Calculated properties

Q: What does HSE06 hybrid DFT give for the Ni_Al defect in AlSb (F4̄3m) (remark: may be too deep; unreliable, as a larger cell changes the relaxation energy greatly; this method missed its lab check on levels)?
A: The mean phonon energy of the q → q + 1 hole-capture transition with q = -2 is 26 meV.

Q: What does DD-RSH-CAM give for the K_Ga defect in ZB GaAs (remark: a charge may not be stable; unreliable, as a larger cell changes the relaxation energy greatly)?
A: The mean phonon energy of the q → q + 1 hole-capture transition with q = -2 is 15 meV.

Task: estimate the HSE06 hybrid DFT result for the Se_Ge defect in zinc blende Ge₀.₅Si₀.₅ (remark: unreliable, as a larger cell changes the relaxation energy greatly).
Answer: average phonon energy for electron capture in charge state +2 34 meV

Task: estimate the r2SCAN with HSE06 band edges result for the Ni_Ge defect in diamond-cubic Ge (Fd3̄m) (remark: an unsure finite-size correction; unreliable, as a larger cell changes the relaxation energy greatly; this method missed its lab check on levels).
Answer: average phonon energy for electron capture in charge state 0 22 meV

Task: estimate the r2SCAN with HSE06 band edges result for Cu incorporated on the B sublattice in cubic BP (remark: may be too deep; unreliable, as a larger cell changes the relaxation energy greatly; this method missed its lab check on levels).
Answer: average phonon energy for electron capture in charge state +1 63 meV

Q: What does HSE06 hybrid DFT give for Sr on In's site in zinc-blende InAs (F-43m) (remark: unreliable, as a larger cell changes the relaxation energy greatly; this method missed its lab check on levels)?
A: The mean phonon energy of the q → q + 1 hole-capture transition with q = -1 is 11 meV.